reaction Al(CH3)2(Cp)* → Al(CH3)(Cp)* + CH3* on Al/Cu-terminated θ-CuAl2(101) by optB88-vdW//rev-vdW-DF2 (remark: the same calculation in rev-vdW-DF2 missed its lab check) => forward activation barrier from the adsorbed reactant 0.25 eV, transition-state energy relative to the gas-phase reactant -1.06 eV
the reaction CH3CCH* → CH3CC* + H* on Al/Ru-terminated RuAl(110) by r2SCAN+rVV10//rev-vdW-DF2 (remark: the same calculation in rev-vdW-DF2 missed its lab check; the slab's lower magnetic state isn't used) => forward activation barrier from the adsorbed reactant 1.13 eV, transition-state energy relative to the gas-phase reactant -2.22 eV
hydrogen loss from adsorbed CH3OH (CH3OH* → CH3O* + H*) on the Ir(111) slab carrying 1.9 preadsorbed C5H4Me groups per nm², 1.61 nm² cell by r2SCAN+rVV10//rev-vdW-DF2 (remark: the same calculation in rev-vdW-DF2 missed its lab check on clean surfaces' barriers) => forward activation barrier from the adsorbed reactant 0.56 eV, reverse activation barrier from the separately adsorbed products 0.66 eV
reaction HfCp2(NH)Cl2* → HfCp2(NH)Cl* + Cl* on Hf/N-terminated HfN(100) by optB88-vdW//rev-vdW-DF2 (remark: the same calculation in rev-vdW-DF2 missed its lab check; the saddle has no imaginary mode on a rigid slab) => forward activation barrier from the adsorbed reactant 0.26 eV
SiF3CH3* dissociating to CH3* + SiF3* on Si/Ti-terminated C54 TiSi2(131) in the a < b < c axis convention by RPBE//rev-vdW-DF2 (remark: DFT didn't follow the whole path) => forward activation barrier from the adsorbed reactant 1.45 eV, transition-state energy relative to the gas-phase reactant 1.26 eV
reaction Al(hfac)(CH3)2* → Al(hfac)(CH3)* + CH3* on Rh(100), hfac: hexafluoroacetylacetonate by r2SCAN+rVV10//rev-vdW-DF2 (remark: the same calculation in rev-vdW-DF2 missed its lab check) => forward activation barrier from the adsorbed reactant 0.07 eV, transition-state energy relative to the gas-phase reactant -3.55 eV
HCl* → Cl* + H* elementary step on the (111) facet of NiSi2 (Si termination, 15.6 Ni/nm² precoverage), 1.15 nm² cell by RPBE//rev-vdW-DF2 => forward activation barrier from the adsorbed reactant 0.14 eV, reverse activation barrier from the separately adsorbed products 0.58 eV, transition-state energy relative to the gas-phase reactant 0.14 eV
the reaction CC(O)O* → CO2* + C* on Ru(10-15) precovered with 14.8 O per nm², 1.35 nm² cell by RPBE//rev-vdW-DF2 (remark: the layer rearranges into a higher form than its reference, and a lower one may exist; the search may have missed a lower arrangement of the layer) => forward activation barrier from the adsorbed reactant 0.50 eV
loss of one Br atom from adsorbed MoO2Br2 to the Mo(321) surface, leaving MoO2Br* and Br*, at a boron precoverage of 16.2 atoms per nm², 1.11 nm² cell by rev-vdW-DF2 (remark: this method missed its lab check on clean surfaces' barriers; it may split as it lands; the search may have missed a lower arrangement of the layer) => forward activation barrier from the adsorbed reactant 0.31 eV
the reaction CH3C(O)CHC(CH2)O* → CH3CCHC(CH2)O* + O* on Al-terminated NiAl(100) by rev-vdW-DF2 (remark: this method missed its lab check) => forward activation barrier from the adsorbed reactant 0.51 eV
the reaction Al(iPr-amd)(CH3)* → Al(iPr-amd)* + CH3* on Al/Cu-terminated η2-CuAl(001) (axes b < c < a), iPr-amd: N,N'-diisopropylacetamidinate by r2SCAN+rVV10//rev-vdW-DF2 (remark: the same calculation in rev-vdW-DF2 missed its lab check; the barrier may be far too high, as the path may not begin at the reactant's lowest pose) => forward activation barrier from the adsorbed reactant 1.20 eV
elementary step *CH3CH(CH3)NCHCH → *CH3CH(CH2)NCHCH + *H on the Ni/Si-terminated (010) facet of NiSi in the cell setting with b < a < c by RPBE//rev-vdW-DF2 => forward activation barrier from the adsorbed reactant 1.23 eV
elementary step Si2Cl6* → SiCl2SiCl3* + Cl* on the Si termination of tetragonal MoSi2(112) at 4.8 nm⁻² I precoverage, 1.24 nm² cell by optB88-vdW//rev-vdW-DF2 (remark: the same calculation in rev-vdW-DF2 missed its lab check on clean surfaces' barriers; the barrier may be too high, as the path starts above the reactants' lowest state; the surface itself rearranges; the layer rearranges into a higher form than its reference, and a lower one may exist) => forward activation barrier from the adsorbed reactant 1.93 eV, transition-state energy relative to the gas-phase reactant 1.38 eV
surface reaction SiF2N(CH3)2_ads → SiFN(CH3)2_ads + F_ads on Ti5Si3(0001), Si/Ti termination by rev-vdW-DF2 (remark: this method missed its lab check; the program warned about an electronic state; the barrier may be too low, as DFT didn't follow the whole path) => forward activation barrier from the adsorbed reactant 0.55 eV
Zr(C2H5)I3* → ZrI3* + C2H5* on D0₂₃ ZrAl3(110) (Al-terminated) by optB88-vdW//rev-vdW-DF2 (remark: the same calculation in rev-vdW-DF2 missed its lab check) => forward activation barrier from the adsorbed reactant 0.54 eV
surface step SiCH3* → CH3* + Si* on the Ni termination of δ-Ni2Si(100) (cell axes b < a < c) covered beforehand with 2.9 PF3 per nm², 1.05 nm² cell by optB88-vdW//rev-vdW-DF2 (remark: the same calculation in rev-vdW-DF2 missed its lab check on clean surfaces' barriers) => forward activation barrier from the adsorbed reactant 1.18 eV, reverse activation barrier from the separately adsorbed products 0.77 eV, transition-state energy relative to that on the clean surface, both referenced to the gas phase 0.29 eV
the reaction SiIOC(CH3)(CHC(CH3)(O))* → acac* + SiI* on Co/Si-terminated CoSi2(110), acac: acetylacetonate by rev-vdW-DF2 (remark: this method missed its lab check; the saddle has no imaginary mode on a rigid slab; the surface itself rearranges; the barrier may be too low, as DFT didn't follow the whole path) => forward activation barrier from the adsorbed reactant 0.37 eV
surface decomposition of Al(C2H5)2Cl* to Al(C2H5)2* + Cl* on the Al termination of Ni2Al3(10-11) by optB88-vdW//rev-vdW-DF2 (remark: the same calculation in rev-vdW-DF2 missed its lab check) => forward activation barrier from the adsorbed reactant 0.32 eV, transition-state energy relative to the gas-phase reactant -1.63 eV
AlI3(ad) → AlI2(ad) + I(ad) on Al/Ir-terminated IrAl(110) precovered with 15.6 × 10¹⁴ Ir atoms/cm², 1.02 nm² cell by rev-vdW-DF2 (remark: this method missed its lab check on clean surfaces' barriers; a bond is so stretched that an adsorbate may be little more than its pieces; an adsorbed state may be short-lived; it may split as it lands) => forward activation barrier from the adsorbed reactant 0.29 eV